Calculated properties

Sc4In3Al [P4/mmm] was studied in vdW-DF-cx, where its density equals 5.45 g/cm³, its decomposition energy (negative if stable) equals 4 meV/atom and its DOS at the Fermi level equals 0.66 per eV per atom.